DFT results

(110)-oriented AgCl surface (space group P4₂/mnm), t_film = 22.5 Å by DFT (PBEsol) (remark: doubtful: the cells may differ in a second way, such as a distortion that only some of them made, so their differences needn't come from the stated change) → CBM depth below vacuum 4.89 eV [experiment: AgCl (Fm-3m): electron affinity 3 eV]
MgHgZn₂Se₄ (space group I4̄2m) by GW (G0W0 from r2SCAN) → calculated band gap E_g 2.12 eV
Ti₁₀PtSb₅ (space group I422), neutral titanium-on-antimony antisite (next to 2 Pt and 8 Ti), cell size N_atoms = 32 by DFT (PBEsol) → D(E) averaged from about 0.4 eV below to about 0.4 eV above E_F 0.998 states/eV per atom
CaMgSb (space group I4/mmm) by HISS → calculated band gap E_g 0.00 eV
ZrOsFeSn (space group P-43m) by PET-OMat-S (machine-learned potential) → G_VRH 92.40 GPa, polycrystalline Young's modulus (Hill) 236.3 GPa, elastic stiffness constant C11 292.5 GPa, elastic stiffness constant C12 121.0 GPa, elastic stiffness constant C44 97.10 GPa, highest zone-center phonon frequency of the computed cell 254.8 cm^-1
Ta₇Mo (space group Pmmm), tungsten incorporated on the tantalum sublattice (site 4 of 5), on 1 of 28 sublattice sites by BEEF-vdW (remark: doubtful: it includes the strain energy of another functional's geometry) → substitutional energy -0.06 eV
(100)-oriented Ca₆GaAl surface (space group I4/mmm), t_film = 7.9 Å by r2SCAN meta-GGA (remark: doubtful) → D(E) averaged from about 0.2 eV below to about 0.2 eV above E_F 0.882 states/eV per atom
(0001)-oriented CoNi surface (space group R3̄m), t_film = 8.0 Å by HSE06 hybrid DFT (remark: doubtful: the run may have ended in a false, metastable or unconverged electronic or spin state) → D(E) averaged from about 0.2 eV below to about 0.2 eV above E_F 0.214 states/eV per atom, DOS spin polarization near E_F 1.95 %, largest local spin magnetic moment μ_spin 2.128 Bohr magnetons
In2Al4N5As (space group P3m1), Pb substituting for In (site 2 of 2), 1 in 8 by r2SCAN meta-GGA → substitutional energy 2.44 eV
Sc₄GeAsTe₂ (space group P2/m), neutral germanium-site vacancy, 32-atom supercell, referenced to the pure elements by DFT-LDA (remark: doubtful: it includes the strain energy of another functional's geometry) → E_f 3.02 eV
Ti₂V₂Cr (space group Fmmm) by r2SCAN+rVV10 → calculated band gap E_g 0.00 eV
(010)-oriented Y₅CS₅ surface (space group C2/m), t_film = 8.1 Å by DFT (PBEsol) → specific surface energy 0.67 J/m²
(112̄0)-oriented Mg₂Zn₃SSe₄ surface (space group R3m), t_film = 8.0 Å by EV93 → CBM depth below vacuum 2.93 eV
LaRuIrB₂ (space group I4̄m2), manganese incorporated on the ruthenium sublattice, x_Mn = 11.1% by r2SCAN+SOC → D(E) averaged from about 0.4 eV below to about 0.4 eV above E_F 0.385 states/eV per atom
(112̄0)-oriented Cd₅SSe₃Te surface (space group R3m), t_film = 8.6 Å by DFT (PBEsol) → specific surface energy 0.30 J/m²
LiLaPtSn (space group F4̄3m), palladium incorporated on the platinum sublattice, on 1 of 8 sublattice sites by DFT (PBEsol) → substitutional energy 0.28 eV
(110)-oriented Ti₂WNi surface (space group P4/mmm), t_film = 8.8 Å by r2SCAN+rVV10 → specific surface energy 2.71 J/m²
Hf₃Cu₆Ga₅ (space group C2/m), neutral hafnium-site vacancy (17-fold site), 28-atom supercell, referenced to the pure elements by DFT (PBEsol) → E_f 3.06 eV
HfZr₅Ru₄ (space group P4/mmm) by DFT (PBEsol) → formation energy -0.50 eV atom⁻¹
(100)-oriented Ag₂TlAsS₄ surface (space group I222), t_film = 10.0 Å by HSE06 hybrid DFT (remark: doubtful) → specific surface energy 0.14 J/m²
TaTi₂Sn₂Se₁₀ (space group C2/m) by rVV10 (remark: without LO-TO splitting) → highest optical phonon frequency at Γ 242 cm^-1
delta-WN (space group P6̄m2), lanthanum incorporated on the tungsten sublattice, x_La = 5.56% by r2SCAN meta-GGA → length of lattice vector a 2.891 angstrom, cell length c 3.041 angstrom, mean dopant–neighbour distance over the 6 closest atoms 2.469 angstrom, volumetric strain based on volume per atom 8.035 %
(100)-oriented BaSr₃Pd surface (space group I4mm), t_film = 6.0 Å by r2SCAN meta-GGA → E_vac − E_F 2.40 eV
Ba2BiTaO6 (space group R-3), Mg substituting for Bi, 1 in 4 by r2SCAN meta-GGA (remark: doubtful) → total magnetic moment per cell 0.407 Bohr magnetons, largest local spin magnetic moment μ_spin 0.021 Bohr magnetons